Simulation summary

| Formula | Case | Method | Remark | Binding energy (positive if bound) relative to 2 separate atoms of interstitial F 8.1 Å into the Si (Fermi level at the VBM of Si) [eV] | Binding energy (positive if bound) relative to 2 separate atoms of interstitial F 8.1 Å into the Si (Fermi level at mid-gap of Si) [eV] | Binding energy (positive if bound) relative to 2 separate atoms of interstitial F 8.1 Å into the Si (Fermi level at the CBM of Si) [eV] |
|---|---|---|---|---|---|---|
| O vacancy with added 2 F near the interface of SiO2 on Si(001) (model 3) | 0.3 Å into the Si from interface 1 | hybrid DFT (HSE06) | one site in one model; includes a wider rearrangement of the stack; not checked against measurements | 2.90 | 4.03 | 4.27 |